Calculated properties

DFT (PBEsol) run on VPd2Au [P4/mmm], -1.5% uniaxial strain along [100] (remark: doubtful) finished: strain energy = 2.746 meV/atom
r2SCAN+D4 run on CuInSiS4 [I-4], -0.5% biaxial strain in the (001) plane finished: strain energy = 0.145 meV/atom, ⟨σ∥⟩ (tension positive) = -0.220 GPa
PET-OMAD-S (machine-learned potential) run on CsF2 [I4/mmm], +3.6% shear strain between [110] and [001] finished: strain energy = 0.887 meV/atom, shear component of the stress tensor = 0.371 GPa
DFT (PBEsol) run on gallium nitride (GaN), +3% biaxial strain in (10-10), no Poisson relaxation finished: strain energy = 27.23 meV/atom, ⟨σ∥⟩ (tension positive) = 11.98 GPa
r2SCAN meta-GGA run on Al6PAs5 [C222], +1.5% biaxial strain in (001), no Poisson relaxation finished: strain energy = 5.426 meV/atom, ⟨σ∥⟩ (tension positive) = 2.515 GPa
r2SCAN+D4 run on ordered Hg0.25Mg0.75Te [Amm2], +2% [001] uniaxial strain finished: strain energy = 0.948 meV/atom, longitudinal stress in uniaxial tension (+) or compression (−) = 0.465 GPa
PET-OMAD-S (machine-learned potential) run on wurtzite silicon carbide, (11-20) biaxial strain, ε = -1.5% finished: strain energy = 8.110 meV/atom, ⟨σ∥⟩ (tension positive) = -8.486 GPa
r2SCAN+rVV10 run on BaNbP2O8 [C2/m], +0.75% [100] uniaxial strain finished: strain energy = 0.138 meV/atom, longitudinal stress in uniaxial tension (+) or compression (−) = 0.408 GPa
r2SCAN meta-GGA run on Al3Ga2Sb2As3 [Cm], -1% biaxial strain in the (001) plane finished: strain energy = 2.002 meV/atom, ⟨σ∥⟩ (tension positive) = -1.287 GPa
MS-B86bl run on LiTiRhPb [F-43m], -0.5% [001] uniaxial strain finished: strain energy = 0.181 meV/atom, longitudinal stress in uniaxial tension (+) or compression (−) = -0.652 GPa
DFT (PBEsol) run on monocalcium aluminate (CaAl2O4) [P21/m], (001) biaxial strain, ε = -0.8% finished: strain energy = 1.635 meV/atom, ⟨σ∥⟩ (tension positive) = -3.212 GPa
DFT (PBEsol) run on Sc2InN3 [Immm], +3% uniaxial strain along [100] finished: strain energy = 10.62 meV/atom, longitudinal stress in uniaxial tension (+) or compression (−) = 9.719 GPa
SCAN run on NiAs-type barium oxide, +1.2% [1-100] uniaxial strain finished: strain energy = 0.649 meV/atom, longitudinal stress in uniaxial tension (+) or compression (−) = 0.926 GPa
r2SCAN meta-GGA run on titanium orthosilicate (TiSiO4) [Cmmm], strained +4.5% in shear between [010] and [001] finished: strain energy = 7.380 meV/atom, shear component of the stress tensor = 5.753 GPa
PET-OMAD-S+D3(BJ) (machine-learned potential) run on ZrSSe [P21/m], (100) biaxial strain, ε = -0.75% finished: strain energy = 1.108 meV/atom, ⟨σ∥⟩ (tension positive) = -1.077 GPa
DFT (PBEsol) run on In4N3As [P3m1], -2.4% [0001] uniaxial strain finished: strain energy = 4.659 meV/atom, longitudinal stress in uniaxial tension (+) or compression (−) = -3.349 GPa
SevenNet-l3i5 (machine-learned potential) run on Lu2InSn3O6 [C2/m], (010) biaxial strain, ε = -1% finished: strain energy = 2.331 meV/atom, ⟨σ∥⟩ (tension positive) = -2.350 GPa
DFT-LDA run on ordered Hf0.5Zr0.5S2 [C2/m], uniaxial strain ∥ [010]: -4.5%, transverse dimensions constant finished: strain energy = 22.20 meV/atom, longitudinal stress in uniaxial tension (+) or compression (−) = -7.630 GPa
DFT (PBEsol) run on scheelite-type calcium molybdate, +2% [001] uniaxial strain finished: strain energy = 1.567 meV/atom, longitudinal stress in uniaxial tension (+) or compression (−) = 1.934 GPa
r2SCAN+D3(BJ) run on NaAgF2 [P21/m], +1% [100] uniaxial strain finished: strain energy = 0.285 meV/atom, longitudinal stress in uniaxial tension (+) or compression (−) = 0.691 GPa
PET-MAD-S 1.6 (machine-learned potential) run on ordered MgAs0.5P3.5 [P1], (001) biaxial strain, ε = +1% finished: strain energy = 1.357 meV/atom, ⟨σ∥⟩ (tension positive) = 1.067 GPa
HISS run on CsCl-type PdAl, (001) biaxial strain, ε = -1.2% (remark: doubtful: the k-mesh, or the interpolation on it, may be too coarse) finished: strain energy = 1.650 meV/atom, ⟨σ∥⟩ (tension positive) = -1.501 GPa
r2SCAN+rVV10 run on cubic boron arsenide [F-43m], strained +2.25% in shear between [110] and [001] finished: strain energy = 3.416 meV/atom, shear component of the stress tensor = 3.562 GPa
HSEsol run on ordered Si0.5Ge0.375Sn0.125 [Cm], (001) biaxial strain, ε = -1% finished: strain energy = 2.110 meV/atom, ⟨σ∥⟩ (tension positive) = -1.495 GPa